Calculated properties

crystal  symmetry  system  method  remark  result
AlCl3 adsorbed on Si0.5Ge0.5(100), with OH on each dimer's Si and H on its Ge, on alternate sides of the row  -  coverage 0.82 per nm², intact  RPA@PBEsol//r2SCAN+rVV10  not checked against measurements; one random arrangement of the alloy; counts from the monomer, though the vapour can be largely dimers  adsorption energy, defined as E(adsorbate/surface) − E(surface) − E(free adsorbate) -1.75 eV
PtCl(CO)* → PtCl* + CO* step on the Si-terminated PtSi(011) surface, indexed with b < a < c  -  -  rev-vdW-DF2  this method puts whole depositions too far uphill  reaction energy with each species adsorbed separately 1.05 eV
adsorbate-free amorphous InGaZnO4  -  etch step (*Cl)(*O)2ZnCl → the surface without it + ZnCl2(g) (ZnCl2 leaving; once the site has reacted with 2 HCl), 1.16 nm² slab cell  ωB97M-V//r2SCAN+rVV10  not checked against measurements; one patch of a glass that a learned potential made; other bonds change too  energy change of reaction through to fully separated products 1.90 eV
As2Se3  C2/m, No. 12  P atom occupying an As lattice site (P_{As}), 4i site, CN = 3 (Se), mean d = 2.47 Å  r2SCAN+rVV10 with HSE06 band edges  a charge may not be stable; a further charge may be stable; this method missed its lab check  highest thermodynamically stable charge state 0.00 e
gaseous PCl2(OtBu)  -  name: (tert-butoxy)dichlorophosphine  PBE0-D3(BJ)//ωB97X-D3(BJ)  not checked against measurements  ionization energy without geometry relaxation 9.54 eV; adiabatic IP 8.65 eV; adiabatic electron affinity Eea 1.00 eV; negative-ion vertical detachment energy 3.21 eV
amorphous TiO2 surface bearing 4.1 OH groups per nm²  -  reaction O-H* + Ru(tmm)(CO)3 → O-Ru(CO)3(tmm·H)* (Ru(tmm)(CO)3 = tricarbonyl(trimethylenemethane)ruthenium) at a full inhibitor layer of acetylacetone (enol) (bound by Hacac + OH* → C5H7O2* + H2O; 2.0 per nm²), less one molecule per cell,, cell footprint 1.46 nm², gas pressure set to 10 Pa  transition-state theory on ωB97M-V//r2SCAN+rVV10  not checked against measurements; one patch of a glass that a learned potential made; with estimated vibrations  Arrhenius parameter Ea for the rate constant from the adsorbed state at 250 °C 1.03 eV; log10 of the first-order rate constant for reaction of the adsorbed species, in s⁻¹, at 250 °C 2.8; log10(k_rev/s⁻¹) at 250 °C 5.0; log10(forward TOF / s⁻¹) at 250 °C, without the back reaction -3.5
vitreous Si2N2O  -  reaction Si-O + HCl → Si-Cl + H-O of one molecule with one Si-O bond, for one representative 1.6 Å Si–O bond, attacked Si coordinated by 3 O and 1 N, leaving O by 2 Si, Si–O–Si angle 145°  transition-state theory on r2SCAN+rVV10  not checked against measurements; a learned potential made the glass; other bonds change too; may be several orders of magnitude too high; the attacked bond doesn't fully break; no tunnelling or back reaction  log10(k/s⁻¹) at 25 °C, with the molecule already next to the bond -8.7; log10(r/s⁻¹) for the per-bond rate r at 25 °C and an equilibrium gas pressure of 1 bar -51.8
Si3Ge (P-4m2) with Al on 1.56% of the Ge sites (1.9×10²⁰ cm⁻³)  -  ordered alloy, periodic array of neutral dopants, at the undoped r2SCAN lattice, no spin-orbit coupling  LAK on r2SCAN geometries  not checked against measurements  doping-induced shift of the lowest sublevel of the split valence band edge -0.237 eV; spectral weight of the lowest sublevel of the split valence band edge 7 %; doping-induced shift of the second-lowest sublevel of the split valence band edge 0.047 eV; spectral weight (SW) of the second lowest of the levels split from the top of the valence band 92 %
gaseous GeH3Et  -  name: ethylgermane  ωB97M-V without VV10//ωB97X-D3(BJ)  -  permanent electric dipole moment 0.83 D
hydroxylated m-ZrO2(-111) with 4.5 × 10¹⁴ bridging OH/cm²  -  H2O adsorbed on a full inhibitor layer of (dimethylamino)trimethylsilane (bound by SiMe3(NMe2) + H* → SiC3H9* + C2H7N; 3.0 per nm²), in-plane cell area 1.33 nm²  transition-state theory on rev-vdW-DF2//r2SCAN+rVV10  r2SCAN+rVV10 missed its lab check on layers' densities and losses  Arrhenius activation energy of molecular desorption at 250 °C 0.59 eV; log10 of the first-order rate constant for molecular desorption in s⁻¹ at 150 °C 9.6; log10 of the first-order rate constant for molecular desorption in s⁻¹ at 250 °C 11.0; log10 of the first-order rate constant for molecular desorption in s⁻¹ at 350 °C 11.9; log10 of the first-order rate constant for molecular desorption in s⁻¹ at 450 °C 12.5
adsorbate-free Cu(111)  -  Ge atom (bonded to 3 Cu of the surface) of reacted GeCl2 (split into Ge (on Cu) and 2 × Cl (on Cu)), surface coverage 1.14 nm⁻²  r2SCAN ΔSCF on r2SCAN+rVV10 geometries  its lab check passed, but had no case like this; a 3p hole stands in for the 3d one; other products may be lower  Ge 3d5/2 binding energy (referenced to the Fermi level, calibrated to one measured line) 28.26 eV
gaseous [(InI3)2]⁻  -  doublet, anion of: indium triiodide dimer  ωB97X-D3(BJ)  -  d(In–In) 3.930 Å; shortest d(In–I) 2.637 Å
amorphous In-Ga oxide (In:Ga = 3:1)  -  In atom (bonded to 5 O; 3.52 Å from the defect) at an O vacancy holding two H (charge +2; as one H on metal and a hydroxyl; the missing O was bonded to 3 In; nearest metals In at 1.8 Å, In at 2.2 Å, In at 2.3 Å, In at 3.7 Å and In at 3.7 Å)  LAK on r2SCAN geometries  such values missed their lab check, which had only other elements; a learned potential made the glass  ¹¹⁵In NQCC (C_Q) -273 MHz
F occupying one O site in a stack of orthorhombic-phase Hf0.5Zr0.5O2 between (111)-oriented TiN electrodes  -  mixed Ti/Zr site (3 Ti, 1 Zr), 1.1 Å from the electrode's outermost plane at interface 1, 6.3×10¹³ cm⁻²  PBEsol  one site in one model; includes another atom's leaving its site; not checked against measurements  defect formation energy at the electrode Fermi level, referenced to F2 and O2 molecules 0.84 eV
clean molybdenum (110) surface  -  reaction Si(OH)(OtBu)3 → Si(OtBu)3* + OH* (Si(OH)(OtBu)3 = tris(tert-butoxy)(hydroxy)silane), cell footprint 1.12 nm², gas pressure set to 10 Pa  transition-state theory on rev-vdW-DF2//r2SCAN+rVV10  this method missed its lab check on sticking probabilities; crowded by its periodic images; the adsorbed molecule has a nearly broken bond; the product can fall back, so it assumes a further step that takes 1 s  common logarithm of the net per-site reaction rate in s⁻¹ at 150 °C, competition from other reactions ignored 4.2; common logarithm of the net per-site reaction rate in s⁻¹ at 250 °C, competition from other reactions ignored 4.2; common logarithm of the net per-site reaction rate in s⁻¹ at 350 °C, competition from other reactions ignored 3.3; common logarithm of the net per-site reaction rate in s⁻¹ at 450 °C, competition from other reactions ignored 0.7
loss of one H atom from adsorbed CHCHCHCHCH to the Rh(111) surface, leaving CHCHCHCHC* and H*  -  -  RPBE//rev-vdW-DF2  -  activation barrier relative to the adsorbed reactant 0.37 eV
lone Ti ad-atom on Ta(110)  -  -  transition-state theory on r2SCAN+rVV10  this method missed its lab check on barriers; functionals disagree on its spin  Γ_hop per path in the easiest direction at 25 °C 1.4e+09 s⁻¹; Γ_hop per path in the easiest direction at 100 °C 5.9e+09 s⁻¹; Γ_hop per path in the easiest direction at 250 °C 3.1e+10 s⁻¹; Γ_hop per path in the easiest direction at 400 °C 7.9e+10 s⁻¹
the gas-phase dissociative electron attachment e⁻ + WF5(NEt2) → WF4(NEt2)⁻ + F  -  -  r2SCAN-D4//ωB97X-D3(BJ)  not checked against measurements  thermochemical onset at 0 K 3.73 eV
amorphous multicomponent oxide with In, Ga and Zn cations in a mole ratio of 2:1:1  -  In atom (bonded to 6 O; 2.99 Å from the defect) at interstitial H (charge +1; as a hydroxyl; nearest metals In at 2.4 Å, In at 2.5 Å, Ga at 2.6 Å, In at 2.8 Å and In at 3.0 Å)  LAK on r2SCAN geometries  such values missed their lab check, which had only other elements; a learned potential made the glass  ¹¹⁵In NQCC (C_Q) -175 MHz
SiBr* → Br* + Si* on the Si-terminated (10-12) surface of TaSi2  -  -  optB88-vdW//rev-vdW-DF2  the same calculation in rev-vdW-DF2 missed its lab check; the saddle has no imaginary mode on a rigid slab; an earlier saddle may be higher  activation barrier relative to the adsorbed reactant 0.54 eV
Er-doped wurtzite AlN with Er on 4.17% of cation sites  -  fully relaxed, single Al46Er2N48 SQS  r2SCAN+rVV10  -  mean in-plane Born effective charge of Al (plane normal to c) 2.54 e; mean Z*zz of Al (z ∥ c) 2.69 e; mean in-plane Born effective charge of Er (plane normal to c) 2.99 e; mean Z*zz of Er (z ∥ c) 3.18 e; mean in-plane Born effective charge of N (plane normal to c) -2.56 e; mean Z*zz of N (z ∥ c) -2.71 e
Si  -  K at an interstitial site (K_{i}), charge state +1, free-carrier scattering neglected  HSE06 (partly with r2SCAN force constants) + T-matrix and Boltzmann transport  the same calculation in r2SCAN missed its lab check on dopants that give free carriers  defect density threshold for 10% suppression of κph at T = 300 K 7.9e+18 cm⁻³; defect density threshold for 50% suppression of κph at T = 300 K 1.3e+20 cm⁻³
Ca-Si co-doped wurtzite AlN with 12.5% Ca and 12.5% Si on the cation sites  -  fully relaxed, single Al36Ca6Si6N48 SQS, single domain  r²SCAN  not checked against measurements  piezoelectric constant e33 1.36 C/m²; piezoelectric constant e31 -0.50 C/m²; piezoelectric constant e15 -0.34 C/m²; piezoelectric modulus e31,f of a laterally clamped film -0.95 C/m²
cobalt silicide CoSi  P213, No. 198  stoichiometric compound  RPBE + transition-state theory with r2SCAN vibrations  the same calculation in r2SCAN missed its lab check on diffusion in compounds; a lower path may exist  local Arrhenius slope at 300 °C, as an activation energy, of the net-transport (not tracer) diffusivity of Si 2.46 eV
aqueous cleavage of the Si-O bond of Si(CH3)3-OSi(OH)3 (a cluster model of a silylated oxide or low-k film) by water (helped by F⁻)  -  3 extra explicit H2O, [etchant] = 1 M, direct route, no adduct  B3LYP-D4/C-PCM  this method missed its lab check  increase in Gibbs energy at 25 °C across the pair of points setting the barrier in ωB97M-V 118.7 kJ/mol
clean ruthenium (0001) surface  -  reaction RuO4 → RuO3* + O* at a full inhibitor layer of trimethylamine (bound by NMe3 → C3H8N* + ½ H2; 3.2 per nm²), in-plane cell area 1.57 nm²  optB88-vdW//r2SCAN+rVV10  not checked against measurements  ΔEr for forming the adsorbed products from the non-interacting reactants -4.26 eV
bixbyite In2O3  -  Na at an interstitial site (Na_{i})  r2SCAN with HSE06 band edges  a lower state may be missing  highest thermodynamically stable charge state 1 e; lowest value of q among the stable charge states 0.00 e
single NbOBr2 sheet adopting the NbOI2 crystal structure  -  optimized from a polar starting geometry  r2SCAN+rVV10  this method missed its lab check  polar displacement of the metals along the metal-oxygen chain axis 0.112 Å
α-quartz SiO2  P3221  C on Si's site next to Ge on Si's site, charge +1, spin 1/2, about C1 symmetry, nucleus: Si with 4 O at 1.61 to 1.62 Å, 3.49 Å from the atom with the most spin  r2SCAN on HSE06 geometries  the isotropic part lacks core polarization  Fermi-contact hyperfine coupling a for silicon-29 2.61 MHz; anisotropic ²⁹Si hyperfine constant b (A∥ = a + 2b) -0.49 MHz
rock-salt AlN co-doped with 12.5 at.% Zn and 12.5 at.% Zr (cation basis)  -  fully relaxed, single Al36Zn6Zr6N48 SQS  PBEsol  the same calculation in r2SCAN+rVV10 missed its lab check  ΔE relative to wurtzite 188.2 meV per formula unit
polar orthorhombic (Pca21) ZrO2 with Sn on 3.12% of the cation sites and uncompensated vacancies on 3.12% of the O sites  -  stress-free, one quasi-random Zr31SnO62 cell, single domain, axis 1 the long one and 3 along the polarization as counted from fluorite  r2SCAN+rVV10  not checked against measurements  piezoelectric constant e33 -1.88 C/m²; piezoelectric constant e31 -1.89 C/m²; piezoelectric constant e32 -2.25 C/m²; piezoelectric constant e15 -0.36 C/m²; piezoelectric constant e24 0.72 C/m²
rocksalt-structured Al0.67Sc0.33N with substitutional B at a cation fraction of 12.5%  -  fully relaxed, single Al26Sc16B6N48 SQS  PBEsol  the same calculation in r2SCAN+rVV10 missed its lab check  ΔE relative to wurtzite 73.7 meV per formula unit